DFT results

reactant-side complex (gas-phase protolysis, ScBr3 + HCl → ScBr2Cl + HBr), singlet state | r2SCAN-D4//ωB97X-D3(BJ) (remark: not checked against measurements) | ΔH_298 with respect to the isolated reactants -60.3 kJ/mol